Calculations on TiPdAgAl (F-43m) with DFT (r2SCAN) yield a mean Bader charge (Ti) of 1.45 e, a mean Bader charge (Pd) of -1.65 e, a mean Bader charge (Ag) of -1.05 e and a mean Bader charge (Al) of 1.24 e.